Simulation summary

Compound & Symmetry & System & Theory & Remark & Kink energy [meV] & Average thermal kink spacing estimated at 25 °C for non-interacting kinks [nm] & Average thermal kink spacing estimated at 200 °C for non-interacting kinks [nm] & Average thermal kink spacing estimated at 400 °C for non-interacting kinks [nm] \\
\hline
copper (Cu) & Fm$\bar{3}$m & kink in the close-packed type-B ledge, whose riser is a triangular microfacet, on the (111) surface, modeled as a stepped and kinked (13 15 7) surface, not reconstructed, inter-kink distance = 8.8 Å, terrace width = 7.3 Å & LDA on rescaled PBEsol geometries & the same calculation in r2SCAN+rVV10 missed its lab check; not converged with the slab's thickness or the k-mesh & 162 & 68 & 6.9 & 2.3 \\